## Sn(NH2)2F2 (C2/m)
HSE06+D3 results
formation energy: -1.06 eV/atom

## BeICl (Pna21)
r2SCAN+rVV10 results
formation energy: -1.13 eV/atom

## Li2Be(CN2)2 (P4_2/mcm)
HSE results
formation energy: -0.60 eV/atom

## BaPtSb (P-6m2)
r2SCAN+rVV10 results
formation energy: -1.07 eV/atom

## Zn4SI6 (F-43m)
r2SCAN+rVV10 results
formation energy: -0.67 eV/atom

## BaIr2C (P4/mmm)
r²SCAN results
formation energy: -0.13 eV/atom

## ZnWO2Cl4 (I-4m2)
optB86b-vdW results
formation energy: -1.58 eV/atom

## LiCe2N3 (Immm)
r2SCAN+rVV10 results
formation energy: -1.36 eV/atom

## Sr6TlPb (Pmm2), no spin
r²SCAN results
formation energy: -0.27 eV/atom

## CsYbAuHg3 (P3m1)
GGA-PBEsol results
formation energy: -0.41 eV/atom

## ScOCl (Pmmn)
r2SCAN+rVV10 results
formation energy: -3.33 eV/atom
measured: formation enthalpy = -957.3 kJ/mol (298 K)

## Hg3Ta2F12 (C2/m)
HSE results
formation energy: -2.75 eV/atom

## Na2SrBe2H8 (R-3m)
r2SCAN+rVV10 results
formation energy: -0.41 eV/atom

## Nb4Hg (I4/mmm)
optB86b-vdW results
formation energy: 0.10 eV/atom

## ZrNi4P2 (P4_2/mnm)
r²SCAN results
formation energy: -0.85 eV/atom

## CsIn2As2 (I4/mmm)
GGA-PBE results
formation energy: -0.32 eV/atom

## Pb4SBr6 (Cm)
r2SCAN+rVV10 results
formation energy: -0.96 eV/atom

## K3Ba3SbP2 (P-62m)
r2SCAN+rVV10 results
formation energy: -0.85 eV/atom

## CsMnCrBr6 (F-43m)
r2SCAN+U+rVV10 results
formation energy: -1.19 eV/atom

## CsNi2Te2 (I4/mmm)
r2SCAN+rVV10 results
formation energy: -0.48 eV/atom

## Th2TlSb (R-3m)
LDA results
formation energy: -0.46 eV/atom

## NaPtSi3 (I4mm)
r²SCAN results
formation energy: -0.32 eV/atom

## BeTiO3 (Amm2)
r²SCAN results
formation energy: -3.08 eV/atom

## BrCl (Cmcm)
rev-vdW-DF2 results
formation energy: -0.14 eV/atom